Computed values

β-Si3N4(0001) functionalized with Si-H (6.0 nm⁻²) and NH (6.0 nm⁻²), reaction RuO4 → RuO4(H)* (in which the surface's Si-H bond parts, with what it took from the surface in brackets), A = 1.50 nm² per cell; r2SCAN+rVV10 (remark: not checked against measurements); energy change of reaction from isolated reactants to adsorbed products -3.29 eV
clean ruthenium (0001) surface, reaction [C2F3O2]* + Hf(NMe2)4 → NMe2* + [C2F3O2]Hf(NMe2)3* (Hf(NMe2)4 = tetrakis(dimethylamido)hafnium) at a full inhibitor layer of CF3COOH (bound by CF3COOH → C2O2F3* + ½ H2; 6.3 per nm²), less one molecule per cell,, A = 1.57 nm² per cell; rev-vdW-DF2//r2SCAN+rVV10 (remark: not checked against measurements); energy change of reaction from isolated reactants to adsorbed products -1.12 eV
amorphous HfO2 with 6.7 OH per nm², reaction O-H* + HfCp(NMe2)3 → O-Hf(C5H5)(NMe2)2* + HNMe2 (HfCp(NMe2)3 = (cyclopentadienyl)tris(dimethylamido)hafnium) at a full inhibitor layer of methanethiol (bound by MeSH + OH* → CH3S* + H2O; 3.3 per nm²), less one molecule per cell,, 1.19 nm² cell; optB88-vdW//r2SCAN+rVV10 (remark: not checked against measurements; a spectator ligand has slipped on or left its metal; one patch of a glass that a learned potential made); energy change of reaction from isolated reactants to adsorbed products -1.63 eV
the reaction CH2C(O)CHC(CH2)O* → CH2C(O)CHC(CH)O* + H* on Mo(321); rev-vdW-DF2 (remark: not checked against measurements); ΔE of reaction with adsorbates at infinite separation -0.73 eV
reaction Ti(C2H5)CpCl2* → Ti(C2H4)CpCl2* + H* on Al-terminated γ-TiAl(110); rev-vdW-DF2 (remark: this method puts whole depositions too far uphill); ΔE of reaction with adsorbates at infinite separation 0.17 eV
a-SiO2 (4.1 OH/nm²), reaction [C4H9O3P]H* + Hf(MeCp)2Me(OMe) → [C4H9O3P]Hf(MeCp)2(OMe)* + CH4 (Hf(MeCp)2Me(OMe) = methoxo(methyl)bis(methylcyclopentadienyl)hafnium) at a full inhibitor layer of butylphosphonic acid (bound by BuPO3H2 + OH* → PC4H10O3* + H2O; 3.4 per nm²), less one molecule per cell,, A = 1.45 nm² per cell; r2SCAN+rVV10 (remark: not checked against measurements; one patch of a glass that a learned potential made; the slab has a lower form); energy change of reaction from isolated reactants to adsorbed products -2.24 eV; overall reaction energy, separated reactants to separated products -2.02 eV
non-crystalline Ga2O3, reaction Ga-O + H2O → Ga-OH + H-O of one molecule with one Ga-O bond, averaged over 3 representative bonds; r2SCAN+rVV10 (remark: this method missed its lab check on reaction energies; a learned potential made the glass; the search is unsure in glasses with a metal; many such bonds gave no path; at some sites the attacked bond doesn't fully break); energy change on reaction, starting from the free gas and the gas-free glass (negative when favoured) -0.34 eV
MoH2_ads + H_ads → MoH_ads + H2_ads on Mo2N(001) (β phase, Mo/N-terminated); optB88-vdW//rev-vdW-DF2 (remark: this method puts whole depositions too far uphill); ΔE of reaction with adsorbates at infinite separation 0.84 eV
Al(Me-amd)(C2H5)2* dissociation into Al(Me-amd)(C2H5)* and C2H5* on Al/Ir-terminated IrAl(110), Me-amd: N,N'-dimethylacetamidinate; r2SCAN+rVV10//rev-vdW-DF2 (remark: this method puts whole depositions too far uphill); ΔE of reaction with adsorbates at infinite separation -0.58 eV
silicon (100) surface, 2×1 dimer reconstruction, with one chlorine atom on each dimer atom, reaction AsH3 → AsH2* + H* (opening one of the surface's Si-Si bonds), A = 1.18 nm² per cell; rev-vdW-DF2//r2SCAN+rVV10 (remark: not checked against measurements); energy change of reaction from isolated reactants to adsorbed products 0.32 eV
SiCl2CH3* → SiClCH3* + Cl* on the Si-terminated C54-TiSi2(111) surface; optB88-vdW//rev-vdW-DF2 (remark: not checked against measurements); ΔE of reaction with adsorbates at infinite separation 0.10 eV
Cu2O(100) slab with 5.6 bridge-bonded OH per nm² (native Cu oxide model), reaction [C5H7O2]* + Ru(EtCp)2 → EtCp* + [C5H7O2]Ru(EtCp)* (Ru(EtCp)2 = bis(ethylcyclopentadienyl)ruthenium) at a full inhibitor layer of acetylacetone (enol) (bound by Hacac + OH* → C5H7O2* + H2O; 2.8 per nm²), A = 1.43 nm² per cell; HSE06-D3(BJ)//r2SCAN+rVV10 (remark: not checked against measurements); energy change of reaction from isolated reactants to adsorbed products 2.46 eV
reaction Sc(MeCp)* → Sc(cyclo[C(CH2)CHCHCHCH])* + H* on Al/Sc-terminated Al3Sc(111); RPBE//rev-vdW-DF2 (remark: this method puts whole depositions too far uphill); ΔE of reaction with adsorbates at infinite separation 0.54 eV
amorphous Ta2O5 with 4.7 OH per nm², reaction [C2H5O]* + Hf(NMe2)4 → NMe2* + [C2H5O]Hf(NMe2)3 (Hf(NMe2)4 = tetrakis(dimethylamido)hafnium) at a full inhibitor layer of ethanol (bound by EtOH + OH* → C2H5O* + H2O; 4.7 per nm²), 1.27 nm² cell; rev-vdW-DF2//r2SCAN+rVV10 (remark: not checked against measurements; one patch of a glass that a learned potential made; the slab has a lower form); overall reaction energy, separated reactants to separated products -0.21 eV
surface step Rh(CH2CHCH)(ads) → Rh(ads) + CH2CHCH(ads) on RhAl(110) with mixed Al/Rh termination; rev-vdW-DF2 (remark: this method puts whole depositions too far uphill); ΔE of reaction with adsorbates at infinite separation 0.70 eV
clean copper (111) surface, reaction RuO4 → RuO3* + O* at a full inhibitor layer of benzotriazole (bound by benzotriazole → C6H4N3* + ½ H2; 4.7 per nm²), less one molecule per cell,, A = 1.48 nm² per cell; rev-vdW-DF2//r2SCAN+rVV10 (remark: not checked against measurements; the inhibitors move aside, over an unknown barrier); energy change of reaction from isolated reactants to adsorbed products -1.24 eV
clean GaN(10-10) surface, reaction Mg (adatom) + Ga (top layer) → Mg (top layer) + Ga (adatom) (an adatom's exchange into the top layer), A = 1.32 nm² per surface cell; rev-vdW-DF2//r2SCAN+rVV10 (remark: not checked against measurements); net energy change on reaction, ΔE -0.99 eV
scission of SiFI2* into SiFI* and I* on the (011) face of PtSi terminated by Si (axes b < a < c); optB88-vdW//rev-vdW-DF2 (remark: not checked against measurements); ΔE of reaction with adsorbates at infinite separation -0.43 eV
the reaction CCHCHCCHC* → CHCCHCHC* + C* on Rh(111) precovered with 3.0 I per nm², 1.01 nm² cell; RPBE//rev-vdW-DF2 (remark: not checked against measurements); ΔE of reaction with adsorbates at infinite separation 0.07 eV
the reaction CO2* → CO* + O* on Al-terminated Al3Ta(110); RPBE//rev-vdW-DF2 (remark: not checked against measurements); ΔE of reaction with adsorbates at infinite separation -0.73 eV
bare TiN(100), reaction RuO4 → RuO3* + O* at a full inhibitor layer of benzotriazole (bound by benzotriazole → C6H4N3* + ½ H2; 5.0 per nm²), less one molecule per cell,, 1.78 nm² cell; rev-vdW-DF2//r2SCAN+rVV10 (remark: not checked against measurements); energy change of reaction from isolated reactants to adsorbed products -3.58 eV
a-Si:H supercell of composition H12Si108 (hydrogen atomic fraction 10%), reaction Si-Si + NH3 → Si-NH2 + H-Si of one molecule with one Si-Si bond, at one 2.45 Å bond picked for a low product, with the attacked Si bonded to 1 H and 3 Si, and the leaving Si to 4 Si at angles of 109°, 119° and 122° to the bond; r2SCAN+rVV10 (remark: this method missed its lab check on reaction energies; a learned potential made the glass; some cells of the glass have a lower form; the energy may include a settling of the glass); energy change on reaction, starting from the free gas and the gas-free glass (negative when favoured) -1.67 eV
reaction Ni(Me-amd)2* → Ni(CH3NC(CH2)NCH3)(Me-amd)* + H* on Si-terminated NiSi2(111), Me-amd: N,N'-dimethylacetamidinate; rev-vdW-DF2 (remark: this method puts whole depositions too far uphill); ΔE of reaction with adsorbates at infinite separation 0.14 eV
H-terminated Ge(001)-(2×1) with a single B atom as the dimer partner of the first atom, reaction H* + H* → H2(g) (recombinative desorption) at neighbouring atoms of two dimers in one row (Ge-H and Ge-H), no H bonded to B, surface unit cell of 2.56 nm²; HSE06-D3(BJ)//r2SCAN+rVV10 (remark: not checked against measurements); energy change of reaction, final state = separated products 1.59 eV; pre-desorption reaction energy (to adsorbed products) 1.49 eV; energy needed to release the adsorbed product into the gas phase 0.09 eV